Simulation summary

the tungsten niobium sulfide WNb2S6 in P-6m2 (at 1.5 GPa) was studied in PBEsol+DMFT, where its largest lasting moment of a d shell in the paramagnet equals 0.226 μB, its largest instantaneous moment of a d shell equals 1.690 μB and its mass enhancement of the quasiparticles equals 1.136.
Within PBEsol+DMFT, the Cr-Mn compound Cr3Mn in Cmcm (on the lattice of Cr3Ru) is found to have a largest lasting moment of a d shell in the paramagnet of 0.661 μB, a largest instantaneous moment of a d shell of 2.128 μB and a mass enhancement of the quasiparticles of 1.501.
Within PBEsol+DMFT, the Co-Ag compound Co2Ag in I4/mmm is found to have a largest lasting moment of a d shell in the paramagnet of 1.066 μB, a largest instantaneous moment of a d shell of 1.683 μB and a mass enhancement of the quasiparticles of 3.254.
Within PBEsol+DMFT, the Fe-Rh-Ag-Ga compound FeRh4AgGa2 in P4/mmm is found to have a largest lasting moment of a d shell in the paramagnet of 2.975 μB and a largest instantaneous moment of a d shell of 3.113 μB.